Within MACE-MPA-0 (machine-learned potential), neutral V_Te (next to 3 Pb and 3 Sn) in Pb3CdSn2Te6 in Pm (24-atom cell, from the pure elements) is found to have a defect formation energy of 1.62 eV.
Within rVV10, PtTeSe4 in P-1 is found to have a lattice constant a of 3.905 Å, a lattice constant c of 6.868 Å, a density of 7.169 g/cm³, a mean distance to the nearest neighbour of 2.654 Å and a mean distance from Se to its 2 nearest neighbours of 2.676 Å.
Within r2SCAN, a (100)-oriented RuRh2Pt surface in I-4m2 (7.6 Å film) is found to have a surface energy of 2.72 J/m².
Ca substituting for Mg (site 2 of 3) in Mg6LaCu2 in P4/mmm (1 in 24) was studied in HSE06, where its substitution energy equals 0.32 eV.
a (11-20)-oriented YAgAl surface in P-6m2 (11.4 Å film) was studied in LDA (remark: doubtful: the cells may differ in a second way, such as a distortion that only some of them made, so their differences needn't come from the stated change), where its work function equals 4.04 eV.
Te_Sb in Ca4Sb2S in I-42d (1 in 8) was studied in HSE06, where its computed widest gap near the Fermi level equals 0.766 eV, its computed gap between filled and empty levels equals 0.467 eV, its net spin moment of the cell equals 1 μB and its largest spin moment on one atom equals 0.069 μB.
Within r2SCAN, Ga3Al2N2P3 in I-4m2 is found to have a computed band gap of 0.38 eV.
Within PBEsol, Se substituting for P in La4GePTe2 in P2/m (1 in 4) is found to have a substitution energy of -0.95 eV.